| Crystal | Space group | observed | Method | Result |
|---|---|---|---|---|
| WPd2Pt | P4mm | - | r2SCAN | real part of the dielectric function at 633 nm -5.4; imaginary dielectric function ε2(633 nm) 26 |
| BaMn3As3 | P6_3/m | - | r2SCAN | largest sphere-integrated spin magnetic moment 3.43 μ_B |
| stannic oxide | Pbcn | SnO2 (P42/mnm): electron mass = 0.3 m_e (density-of-states) | r2SCAN | CBM effective mass 0.22 m_e |
| La3InSn6 | Cmmm | - | r2SCAN | avg. Bader charge (La) 1.34 e; avg. Bader charge (In) -0.22 e; avg. Bader charge (Sn) -0.63 e |
| Na2ZnGeBr6 | R3 | - | r2SCAN+rVV10 | Ge quadrupolar coupling magnitude 15.8 MHz; highest ν_NQR(Ge) 2.64 MHz |
| Cu2SF | Imma | - | r2SCAN | number of electrons in occupied 3d states per Cu atom 9.6; mean energy of the filled copper 3d states measured from the Fermi level -2.20 eV; number of electrons in occupied 3p states per S atom 4.8; mean energy of the filled sulfur 3p states measured from the Fermi level -4.43 eV; number of electrons in occupied 2p states per F atom 5.7; mean energy of the filled fluorine 2p states measured from the Fermi level -5.02 eV |
| RbPbAs | P3m1 | - | r2SCAN+rVV10 | calculated minimum vertical band gap in the presence of SOC 0.44 eV |
| Ba2LaRh4Sb3 | P-4m2 | - | r2SCAN | saturation magnetization 0.031 T; electron spin polarisation at εF 2 % |